Computed values

| compound | space group | functional | heat capacity per unit mass at constant volume and 298 K [J g⁻¹ K⁻¹] |
|---|---|---|---|
| CaBi2TiO6 | R3 | r2SCAN | 0.340 |
| SrCa2F6 | I4/mmm | r2SCAN | 0.705 |
| Ba3NbAs3O | Pnma | r²SCAN+rVV10 | 0.249 |
| CsRb2PdF5 | P4/mbm | r2SCAN | 0.405 |
| MgSb | Pbca | r²SCAN+rVV10 | 0.323 |
| KNiGa2(PO4)3·2H2O | C2/c | r²SCAN+U | 0.681 |
| BiScO3 | P21/c | r2SCAN | 0.335 |
| Cu(HSeO3)2 | P21/c | r²SCAN+rVV10 | 0.561 |
| In2MoSbO8 | Cmmm | r²SCAN+U | 0.390 |
| CaAl2SiO4(OH)4 | I41/a | r2SCAN | 0.907 |
| PdTiF6 | R-3 | r2SCAN | 0.618 |
| ErAgTe2 | P-421m | r²SCAN+rVV10 | 0.184 |
| AgZn2InTe4 | I-42m | r²SCAN+rVV10 | 0.224 |
| Sr4Mn3O8Cl2 | I4/mmm | r²SCAN+U+rVV10 | 0.493 |
| PdVF6 | P-1 | r²SCAN+U | 0.609 |
| La2O2Se (lanthanum oxyselenide) | P-3m1 | r2SCAN | 0.288 |
| ordered Sr0.5Ca0.5Se0.5S0.5 | R3m | r²SCAN+rVV10 | 0.396 |
| BaAgScSe3 | Cmcm | r²SCAN+rVV10 | 0.274 |
| TiMnCoGe | F-43m | r2SCAN | 0.379 |
| full-Heusler Fe2TiGe | Fm-3m | r2SCAN | 0.379 |
| KNaTe | Pnma | r²SCAN+rVV10 | 0.384 |
| Sc2S3 | Fddd | r2SCAN | 0.600 |
| BaSrMgAs2 | Cmc21 | r²SCAN+rVV10 | 0.299 |
| NbO2F (niobium dioxyfluoride) | Cc | r2SCAN | 0.544 |
| MnTi2GeO6 | R3 | r²SCAN+U | 0.618 |
| KNdGeS4 | P21 | r²SCAN+rVV10 | 0.415 |
| Ca2ZrSnO6 | R3 | r2SCAN | 0.511 |
| LaB2O4Cl | P-1 | r2SCAN | 0.492 |
| Fe3TiO6 | P1 | r²SCAN+U | 0.617 |
| Mg3Hf2ZrN6 | C2/m | r2SCAN | 0.376 |
| AlVMoO7 | Pnma | r2SCAN | 0.608 |
| KPF6 (potassium hexafluorophosphate) | R-3 | r2SCAN | 0.790 |